r²SCAN gives the complex formed by tin at a substitutional site and zinc at a substitutional site in c-Si (charge state 0) (remark: such values missed their lab check; one k-point can split like atoms by about 0.3 eV; the frozen core may make Si's shifts 10 to 20% too large) an initial-state Si 2p binding-energy shift from the perfect crystal (one atom 4.7 Å from the defect's centre) of -0.08 eV, an initial-state Si 2p binding-energy shift from the perfect crystal (mean over 2 atoms 5.0 Å from the defect's centre) of 0.18 eV and an initial-state Si 2p binding-energy shift from the perfect crystal (one atom 5.1 Å from the defect's centre) of 0.12 eV.
r²SCAN predicts that C on Si's site next to O on N's site in beta-Si3N4 [P63/m] (charge -1, on the N site with 3 Si at 1.73 to 1.74 Å) (remark: such values missed their lab check; the frozen core may make Si's shifts 10 to 20% too large) has an initial-state Si 2p binding-energy shift from the perfect crystal (one atom 2.5 Å from the defect's centre) of -0.35 eV, an initial-state Si 2p binding-energy shift from the perfect crystal (one atom 2.6 Å from the defect's centre) of -0.28 eV, an initial-state Si 2p binding-energy shift from the perfect crystal (one atom 2.9 Å from the defect's centre) of -0.62 eV, an initial-state Si 2p binding-energy shift from the perfect crystal (one atom 3.2 Å from the defect's centre) of -1.26 eV, an initial-state Si 2p binding-energy shift from the perfect crystal (one atom 3.3 Å from the defect's centre) of -0.47 eV and an initial-state Si 2p binding-energy shift from the perfect crystal (one atom 3.5 Å from the defect's centre) of -0.73 eV.
r²SCAN gives the complex formed by a substitutional arsenic impurity at the silicon site and a substitutional tin impurity at the silicon site in low quartz (SiO₂) (charge state +1) (remark: such values missed their lab check) an initial-state Si 2p binding-energy shift from the perfect crystal (one atom 4.2 Å from the defect's centre) of 0.52 eV, an initial-state Si 2p binding-energy shift from the perfect crystal (one atom 4.6 Å from the defect's centre) of 1.14 eV and an initial-state O 1s binding-energy shift from the perfect crystal (one atom 5.0 Å from the defect's centre) of 0.81 eV.
r²SCAN gives a substitutional hafnium impurity at the silicon site in 4H-SiC [P6₃mc] (polytype 4H, defect charge 0, Si position with 4-fold C coordination at 1.88-1.89 Å) (remark: such values missed their lab check; the frozen core may make Si's shifts 10 to 20% too large) an initial-state Si 2p binding-energy shift from the perfect crystal (mean over 9 atoms 3.1 Å from the defect's centre) of -0.01 eV, an initial-state Si 2p binding-energy shift from the perfect crystal (one atom 3.2 Å from the defect's centre) of 0.01 eV and an initial-state Si 2p binding-energy shift from the perfect crystal (one atom 4.9 Å from the defect's centre) of 0.16 eV.